1. zinc-blende InP, hydrogen–sulfur complex (H_i–S_P), lowest-energy structure taken separately for each charge: HSE (remark: the pair may not be bound) transition level above the valence band top at a hydrostatic volume change of -1.5% (+2/0) 0.788 eV, transition level above the valence band top at a hydrostatic volume change of +1.5% (+2/0) 0.867 eV, transition level above the valence band top at +2% biaxial strain in the (001) plane in the most favourable orientation (+2/0) 0.761 eV, transition level above the valence band top at -1% strain under uniaxial stress along [110] in the most favourable orientation (+2/0) 0.769 eV, transition level above the valence band top at +1% strain under uniaxial stress along [110] in the most favourable orientation (+2/0) 0.813 eV
2. monoclinic HfO2 in P21/c, no. 14, nitrogen–tantalum complex (N_i–Ta_Hf), lowest-energy structure taken separately for each charge: HSE (remark: the pair may not be bound; the supercell may bias an open shell's anisotropy; not checked against measurements) transition level above the valence band top at a hydrostatic volume change of -1.5% (+3/+2) 1.768 eV, transition level above the valence band top at a hydrostatic volume change of +1.5% (+3/+2) 1.893 eV, transition level above the valence band top at -2% biaxial strain in the (001) plane (+3/+2) 1.821 eV, transition level above the valence band top at +2% biaxial strain in the (001) plane (+3/+2) 1.900 eV, transition level above the valence band top at -1% strain under uniaxial stress along [100] (+3/+2) 1.819 eV, transition level above the valence band top at +1% strain under uniaxial stress along [100] (+3/+2) 1.826 eV